DFT results

Calculations on a substitutional Se impurity neighboring interstitial Cl (Se_Si–Cl_i) in diamond cubic silicon (charge +1, atom: Se with 6 Si at 2.40 to 2.98 Å and 1 Cl at 2.69 Å, part of the defect) with HSE06 ΔSCF on r2SCAN geometries (remark: such values missed their lab check, which had only other elements; one k-point can split like atoms by about 0.3 eV; less sure, as charge may have moved towards the hole) yield a Se 3d binding energy minus that of selenium substituting for silicon in charge state 0 of 0.07 eV.
With r2SCAN+rVV10, we obtain for the reaction Hf(NO3)4 → HfN4O12* (with its ring open) at a full inhibitor layer of butanethiol (bound by BuSH → C4H9* + S* + ½ H2; 2.7 per nm²) on bare W(110) surface (1.48 nm² cell) (remark: not checked against measurements; a product has no bond to the surface, and might desorb; other bonds change too) a reaction energy to the adsorbed products, relative to the separated reactants of -5.85 eV.
With DFT-r2SCAN, we obtain for C substituting for O neighboring F substituting for O (CO–FO) in monoclinic hafnium oxide (P21/c, No. 14) (in its lowest form at each charge) (remark: the pair may not be bound; not checked against measurements) a (4+/2+) defect level above the top of the valence band of 1.76 eV, a pressure coefficient of the energy separation from the VBM up to the (+4/+2) level of 8 meV/GPa and a d[EC − ε(+4/+2)]/dP of -2 meV/GPa.
Calculations on regular Zn-O bond near the a-HfO2/a-InGaZn4O7 interface (0.2 Å into the amorphous HfO2 from interface 1, total charge 0, reaction: among the atoms of Zn-O + H2O, a step that breaks O-Hf and O-H and forms Ga-O, Zn-O, Zn-O, O-Hf and O-H) with r2SCAN+rVV10 (remark: one path at one site in one model; a more direct path may be much lower; the products have a lower arrangement; not checked against measurements) yield an ETS − EFS of 0.21 eV.